DFT (r2SCAN) gives Pd6AuCu2Sn3 [Pmmm] (-2.25% biaxial strain in the (010) plane) a maximum first-shell bond length around copper of 2.859 angstrom and an ε$_{zz}$ (z normal to the (010) plane) of 3.153 %.